Computed values

At the MACE-MPA-0 (machine-learned potential) level, rhombohedral Al4Cu2Fe (R-3m) shows a volume per atom of 13.7 Å³/atom. At the rev-vdW-DF2 level, monoclinic Se2F (C2/m) shows a volume per atom of 19.8 Å³/atom.